DFT results

DFT (PBEsol) run on InAu2Sb in Pmmn, No. 59 finished: volume = 22.4 Å³ per atom
bond-order (force field) run on Cd3TeSe2 in C2, No. 5 (remark: doubtful: it relaxed to a cell whose proportions differ from the given one's by over 8%) finished: volume = 26.4 Å³ per atom
DFT (PBEsol) run on TiTaSb in I4/mmm, No. 139 finished: volume = 19.0 Å³ per atom
HSE06 hybrid DFT run on CdBe2HgTe4 in I-4 finished: volume = 28.0 Å³ per atom
PET-OMAD-S (machine-learned potential) run on MgRh4ZnGa2 in P4/mmm finished: volume = 13.5 Å³ per atom
r2SCAN meta-GGA run on ordered LaCsSe0.25S0.75Te in R3m, No. 160 finished: volume = 38.5 Å³ per atom
r2SCAN meta-GGA run on Hf6CrPb2 in P-62m, No. 189 finished: volume = 21.5 Å³ per atom
DFT (PBEsol) run on Co2AlSi in P4/mmm, No. 123 finished: volume = 10.9 Å³ per atom
HSE06+D3 run on ZrSn2S5Se in Cm finished: volume = 24.1 Å³ per atom
r2SCAN meta-GGA run on PdNiIn2Bi in P3m1 finished: volume = 20.6 Å³ per atom
r2SCAN meta-GGA run on ordered BaSe0.4S0.4Te0.2 in Immm, No. 71 finished: volume = 36.7 Å³ per atom
DFT (PBEsol) run on pyrite-type PdN2 finished: volume = 9.6 Å³ per atom
DFT (PBEsol) run on ordered ZnZr0.5Ti1.5O5 in Cm, No. 8 finished: volume = 11.9 Å³ per atom
DFT (PBEsol) run on Ca3Hg2As4 in C2/m, No. 12 finished: volume = 23.1 Å³ per atom
SevenNet-0 (machine-learned potential) run on Zr5TiZn6 in Cmmm, No. 65 (remark: doubtful: it relaxed to a cell whose proportions differ from the given one's by over 8%) finished: volume = 18.1 Å³ per atom
r2SCAN meta-GGA run on Be2Cd2SnPb3As8 in C2, No. 5 finished: volume = 26.2 Å³ per atom